Calculated properties

rev-vdW-DF2//r²SCAN+rVV10 predicts that the reaction Ga* + 3 F* + Hacnac(g) → Ga vacancy + GaF2(acnac)(g) + HF(g) (acnac = 4-iminopent-2-en-2-olate) at a top Ga atom (originally bonded to 3 F and 2 O) on surface-fluorinated β-Ga2O3(010), 11.6 F nm⁻² (in-plane supercell area: 1.37 nm2) (remark: r2SCAN+rVV10 missed its lab check on which materials etch; the surface is metastable, as it has a lower form) has an overall reaction energy per atom removed of 2.99 eV.
HSE06 ΔSCF on r²SCAN+rVV10 geometries gives a C atom (in C3H8Si; bonded to 3 H and Si; one of 2 alike) of reacted SiMe3Cl (split into C3H8Si (on N and Si), H (on N) and Cl (on Si)) on beta-Si3N4 (0001) (clean surface) (at a coverage of 0.67/nm²) (remark: not checked against measurements; the surface is metastable, as it has a lower form; other products may be lower) a core-level C 1s binding-energy shift (relative to C bonded to 3 H and Si in gaseous SiMe3Cl) of -0.76 eV.
r²SCAN+rVV10 predicts that dimethylaluminum chloride on Ge(100)(2×1) with one Cl on every dimer atom (coverage 0.78 per nm², reacted: split into AlCH3Cl2 (with Cl from the surface, on Cl) and CH3 (on Ge), 1 Al-C bond opened) (remark: not checked against measurements; counts from the monomer, though the vapour can be largely dimers; other products may be lower) has a reactive adsorption energy from the gas (negative if exothermic) of -1.65 eV.
harmonic transition-state theory on rev-vdW-DF2 predicts that the reaction cyclo[C(CHCH)CHCHCHCHCH]* → cyclo[C(CHC)CHCHCHCHCH]* + H* on Ru(0001) (remark: this method missed its lab check on barriers) has a log10 of the forward rate constant in s⁻¹ (200 °C) of 10.4, a log10 of the forward rate constant in s⁻¹ (300 °C) of 10.9, a log10 of the forward rate constant in s⁻¹ (400 °C) of 11.2 and a log10 of the backward rate constant in s⁻¹ (300 °C, per site at unit coverages) of 7.9.
harmonic transition-state theory on r²SCAN+rVV10//rev-vdW-DF2 predicts that the transformation of surface-bound Ta(CH3O)(NH) into surface-bound Ta(CH3OH)N on the nitrogen-terminated (10-11) face of epsilon-TaN (remark: the same calculation in rev-vdW-DF2 missed its lab check on barriers) has a log10 of the forward rate constant in s⁻¹ (200 °C) of -8.8, a log10 of the forward rate constant in s⁻¹ (300 °C) of -5.1, a log10 of the forward rate constant in s⁻¹ (400 °C) of -2.5 and a log10 of the backward rate constant in s⁻¹ (300 °C) of 7.3.
optB88-vdW//rev-vdW-DF2 predicts that the surface reaction AlCl3(ads) + RhCl3(ads) → AlCl4(ads) + RhCl2(ads) on Al/Rh-terminated RhAl(110) (remark: this method puts whole depositions too far uphill) has a reaction energy (each species adsorbed separately) of -0.59 eV.
RPBE//r²SCAN+rVV10 predicts that the reaction SiH3CH3(g) → SiH3* + CH3* (dissociative adsorption; the two halves go to the two atoms of one dimer) at whichever two nearby dimer atoms give the lowest path (bare Si and bare Si) on clean Si(001)-(2×1) (2.36 nm² simulation cell) (remark: not checked against measurements) has an adsorption energy before reaction (negative if bound) of 0.07 eV and a reaction energy (from the separated reactants to the product) of -1.63 eV.
transition-state theory on PBE0-D3(BJ) gives the gas-phase reaction AlH2(OtBu) → AlH2(OH) + Me2C=CH2 (remark: not checked against measurements) a log10 of the high-pressure rate constant in s⁻¹ (200 °C) of -13.0, a log10 of the high-pressure rate constant in s⁻¹ (300 °C) of -8.3 and a log10 of the high-pressure rate constant in s⁻¹ (400 °C) of -5.0.
one-shot HSE06 on r²SCAN+rVV10 orbitals and geometries predicts that a free-standing slab model of the anatase (I41/amd) TiO2 (112) surface containing 6 cation layers (after adsorption of 3 HF per 29 Å² on each of the two surfaces) (remark: not checked against measurements; some molecules are loosely bound and turn easily; sensitive to the arrangement of H; one-shot gaps come out too wide in this compound; the k-mesh can miss a band edge) has an electron affinity (from the bulk band edge, mean of both faces) of 4.73 eV.
r²SCAN+rVV10//rev-vdW-DF2 predicts that surface-bound I2 on IrSi (011) in the b < a < c axis setting, Si-terminated (remark: the same calculation in rev-vdW-DF2 missed its lab check; some starts fell apart, so it may be short-lived) has an adsorption energy (negative if bound) of -1.32 eV and a formation energy (against HI(g) and H2(g)) of -1.22 eV.
RPBE on r²SCAN+rVV10 geometries gives one Pt atom on free-standing monolayer 1H-WSe2 with two neighbouring empty Se columns (remark: not checked against measurements; leaving the opening costs more) a barrier to pass through the sheet from where it lands of 1.15 eV.
rev-vdW-DF2 predicts that Nb4C3 in Pm-3m, #221 (remark: has imaginary modes) has a highest phonon frequency, without LO-TO splitting of 662 cm-1, a zero-point energy of 0.063 eV/atom and a vibrational entropy at 298 K per mole of formula units of 155.2 J/(mol K).
HSE06 on r²SCAN geometries predicts that a Ga atom (neighbours O at 1.81, 1.86 and 1.89 Å; nearest metal Zn at 2.54 Å; 2.2 Å from the defect) with the most spin in its sphere at an O vacancy holding one H (charge 0; as H on metal; the missing O was bonded to 1 Ga and 3 Zn; nearest metals Zn at 1.7 Å, Zn at 2.0 Å, Ga at 2.2 Å, Zn at 2.7 Å and Ga at 3.3 Å) in Ga-Zn-O in the amorphous phase (Ga:Zn at. ratio 1:1) (remark: a learned potential made the glass; this form is never the stable one in HSE06) has a net s spin on the atom (in its PAW sphere) of 0.080 electrons, a net p spin on the atom (in its PAW sphere) of 0.093 electrons and a net d spin on the atom (in its PAW sphere) of 0.024 electrons.
DD-PBE0 gives interstitial oxygen in amorphous indium zinc oxide (In:Zn = 5:1) (at a site where it rests at charge 0 as a peroxide ion, with O bonded to In at 2.24 Å, In at 2.26 Å, In at 2.48 Å, and O bonded to Zn at 1.99 Å, In at 2.16 Å, In at 2.47 Å) (remark: a learned potential made the glass; not checked against measurements, and a related check on crystals missed; one site in one model) a transition level below conduction band (0/-2) of 0.84 eV and a transition level above valence band (0/-2) of 1.68 eV.
HSE06 (partly with r²SCAN force constants) + T-matrix and Boltzmann transport predicts that a molybdenum-on-gallium substitution in GaAs (gallium(III) arsenide) (charge state +1, 2 unpaired electrons, free-carrier scattering neglected, defect concentration 1 × 10²⁰ cm⁻³) (remark: the same calculation in r2SCAN missed its lab check on dopants that give free carriers; the defect's scattering is probably a little low; leaves out scattering by the defect's spin or reorientation; from a small supercell, whose images affect the defect strongly) has a reduction of the lattice thermal conductivity at 300 K of 28 % and an added thermal resistivity at 300 K of 8.3 m K/kW.
r2SCAN meta-GGA gives F at the Σ5 (310)[001] symmetric tilt grain boundary in fcc Ir (most stable interstitial site, one solute atom per 0.94 nm²) (remark: this method missed its lab check) a segregation energy from a substitutional site in bulk Ir (negative if bound) of -0.74 eV.
ωB97M-V/SMD//B3LYP-D4 with no outer waters gives the aqueous conversion of [Fe(C2H3O2)2(H2O)4]⁺ (octahedral, sextet, ligand bound by 2 carboxyl O) to [Fe(C2H3O2)2(H2O)3]⁺ (pentagonal bipyramidal, sextet, ligand bound by 4 carboxyl O) (balanced by liquid water; ligand, in any protonation state: acetate) (remark: not checked against measurements) a standard Gibbs energy change at 25 °C of -7.2 kJ/mol.
rev-vdW-DF2 gives Al grown pseudomorphically on Mo(110) (remark: the same calculation in r2SCAN+rVV10 missed its lab check on wetting; a layer relaxed to another structure in this method) an energy per atom to add monolayer 3 from the unstrained bulk metal of 0.04 eV.
PBEsol ΔSCF on r²SCAN+rVV10 geometries predicts that a surface Ru atom (bonded to H, 6 Al and 4 Ru; level with the adsorbate-free surface's top heavy atom) beside intact adsorbed Ru(EtCp)2 on bare RuAl(110) surface (at a coverage of 1.00/nm²) (remark: its lab check passed, but had no case like this; partly dissociated, with a bond stretched by over 18%; its calibration, in a metal, may not carry over; at best metastable, as a reacted form is lower) has a core-level Ru 3d5/2 binding energy (from the Fermi level, calibrated to one measured line) of 278.65 eV.
r²SCAN+rVV10 gives one CO2 molecule in densified a-SiO2 (at the minimum-energy site of one simulation cell, centre 3.02 Å from the closest atom of the guest-free glass, closest contact O···O = 2.68 Å) (remark: not checked against measurements; the glass is a bond-switching model) a solution energy (from the free gas, negative if bound) of -0.32 eV and a zero-point correction to the solution energy of 0.04 eV.
PBE0-D3(BJ) predicts that the gas-phase reaction ZrCl3(OAc) → ZrCl3 + OAc has a shortest Zr-O distance to the leaving ligand in the reactant of 2.152 Å, a longest Zr-O distance to the leaving ligand in the reactant of 2.202 Å, a total Wiberg-Mayer bond order to the leaving ligand of 0.90, a Bader charge on the leaving ligand in the reactant of -0.66 e and an electronic dissociation energy to unrelaxed fragments of 549 kJ/mol.
r²SCAN+rVV10 gives a free-standing porous h-BN monolayer (one six-atom ring missing, 6 edge atoms capped with one H each) interacting with a single O2 molecule (noncovalently adsorbed) (remark: the molecule can also react with the sheet) a distance of its centre of mass from the sheet's mid-plane of 2.45 Å, a lateral distance of its centre of mass from the defect's centre of 0.69 Å, an acute angle between the molecule's axis and the sheet's normal of 81 degrees, a Bader charge of the molecule of -0.01 e, a shortest distance from the molecule's O to the sheet's B of 3.20 Å and a shortest distance from the molecule's O to the sheet's H of 2.89 Å.
LAK on r²SCAN geometries gives a Zn atom (neighbours O at 1.90, 1.96 and 2.10 Å; H at 1.72 Å; nearest metal Zn at 2.94 Å; 1.72 Å from the defect) at an O vacancy holding one H (charge -1; as H on metal; the missing O was bonded to 3 In and 1 Zn; nearest metals In at 2.1 Å, Zn at 2.3 Å, In at 2.5 Å, In at 2.8 Å and Ga at 3.0 Å) in amorphous form of InGaZnO4 (remark: such values missed their lab check; a learned potential made the glass; it may ionize in a larger cell; metals trap two of the electrons, and in HSE06 such forms are almost never as stable as charge +1; includes a lasting rearrangement of the glass) a quadrupole coupling C_Q of ⁶⁷Zn of 24.0 MHz and a field-gradient asymmetry η of 0.15.
PBE0-D3(BJ)//ωB97X-D3(BJ) gives the gas-phase dissociative ionization e⁻ + WH2Cl → WH2⁺ (rearranged) + Cl + 2 e⁻ (remark: not checked against measurements) a thermochemical threshold energy at 0 K of 12.76 eV.
PBE0-D3(BJ)//ωB97X-D3(BJ) gives the gas-phase dissociative electron attachment e⁻ + Ag(OH) → Ag⁻ + OH (remark: not checked against measurements) a thermochemical threshold energy at 0 K of 1.07 eV.
transition-state theory on optB88-vdW//r²SCAN+rVV10 gives the reaction Mo(MeCp)(CO)2(NO) → Mo(MeCp)(CO)(NO)* + CO (Mo(MeCp)(CO)2(NO) = dicarbonyl(methylcyclopentadienyl)(nitrosyl)molybdenum) at a full inhibitor layer of aniline (bound by aniline + OH* → C6H6N* + H2O; 4.5 per nm²), less one molecule per cell, on amorphous Al2O3 surface bearing 7.2 OH groups per nm² (1.11 nm² supercell, gas pressure 10 Pa) (remark: not checked against measurements; a higher saddle may lie on the way; from a constrained structure, not a true saddle; one patch of a glass that a learned potential made; the constraint may raise the top; the slab has a lower form; the true top may be higher; with estimated vibrations) a log10 of the rate constant of the reaction from the adsorbed state in s⁻¹ (250 °C) of -24.5.
PBE0-D3(BJ)/SMD//B3LYP-D4 gives Si-Si bond cleavage by aqueous HF2⁻ in the Si(OSiH3)3-SiH3 cluster model of silicon beneath its native oxide (3 additional explicit water molecules, 1 M etchant, associative mechanism) (remark: this method missed its lab check) a Gibbs energy of the reactant complex relative to the separated reactants (25 °C) of 36.0 kJ/mol, a Gibbs energy of the first transition state relative to the separated reactants (Si-F forms, 25 °C) of 55.7 kJ/mol, a Gibbs energy of the first intermediate relative to the separated reactants (adduct, 25 °C) of 43.4 kJ/mol, a Gibbs energy of the second transition state relative to the separated reactants (Si-Si breaks, 25 °C) of 82.8 kJ/mol, a Gibbs energy of the second intermediate relative to the separated reactants (with the bond broken and a new group on the center, 25 °C) of 60.0 kJ/mol and a Gibbs energy of the third transition state relative to the separated reactants (2 H transfers, 25 °C) of 62.0 kJ/mol.
HSE06 (partly with r²SCAN force constants) + T-matrix and Boltzmann transport predicts that As on C's site in C in Fd-3m (charge +1, no free-carrier scattering, 1e20 defects/cm³) (remark: the same calculation in r2SCAN missed its lab check on dopants that give free carriers; from a small supercell, whose images affect the defect strongly) has a lattice thermal conductivity at 300 K (free paths limited by boundaries to 20 nm) of 64.7 W/(m K), a lattice thermal conductivity at 300 K (free paths limited by boundaries to 100 nm) of 177 W/(m K) and a lattice thermal conductivity at 300 K (free paths limited by boundaries to 1000 nm) of 341 W/(m K).
HSE06 hybrid DFT gives interstitial ruthenium in monoclinic hafnium dioxide in P21/c, #14 (μ_tot(q = 0) = 0 μB, μ_tot(q = -1) = 1 μB, q = 0 in a metastable atomic configuration) (remark: a lower electronic state was found; one charge is never the lowest (negative U); the host also self-traps holes; such energies were too low in their lab check) a vertical emission energy if radiative (hole capture at charge -1) of 2.88 eV.
DD-RSH-CAM predicts that interstitial P in Si2ON2 in Cmc21 (remark: a lower state may be missing; this method missed its lab check on levels) has a zero phonon line (electron capture at charge +1) of 4.46 eV, a relaxation energy (electron capture at charge +1) of 3.18 eV, an emission peak if radiative (electron capture at charge +1) of 1.28 eV and an emission width at 300 K (electron capture at charge +1) of 1.11 eV.
rev-vdW-DF2 gives the cyclic surface species cyclo[CH2CH2CH2CH2CHCH] on the mixed nitrogen/titanium-terminated TiN(100) face (remark: this method missed its lab check on binding energies) a harmonic free energy of adsorption at 10 Pa (200 °C) of 0.56 eV, a harmonic free energy of adsorption at 10 Pa (300 °C) of 0.80 eV and a harmonic free energy of adsorption at 10 Pa (400 °C) of 1.04 eV.
r²SCAN+rVV10//rev-vdW-DF2 predicts that a layer of adsorbed CHC on Ni/Si-terminated NiSi(010) (lattice parameters b < a < c) (periodic surface cell of 1.16 square nanometres) (remark: not checked against measurements; the surface itself rearranges) has a mean formation energy per adsorbate (10.4 per nm², against CH4(g) and H2(g)) of 3.86 eV.